{"formula": "Cu2Te3", "sg": "R-3m, rhombohedral", "xc": "r²SCAN+rVV10", "volume [Å³ per atom]": 22}
{"formula": "Ca5Sb3F", "sg": "I4/mcm, tetragonal", "xc": "r²SCAN+rVV10", "volume [Å³ per atom]": 27}